| Crystal | System | Method | ⟨S**2⟩ at r = 0.8 Å | ⟨S**2⟩ at r = 0.9 Å | ⟨S**2⟩ at r = 1 Å | ⟨S**2⟩ at r = 1.1 Å | ⟨S**2⟩ at r = 1.2 Å | ⟨S**2⟩ at r = 1.3 Å |
|---|---|---|---|---|---|---|---|---|
| pair of neutral Tc and I atoms in vacuum | lowest electronic state found, spin-unrestricted | scalar-relativistic r²SCAN | 2.01 | 2.01 | 2.01 | 2.01 | 2.03 | 2.01 |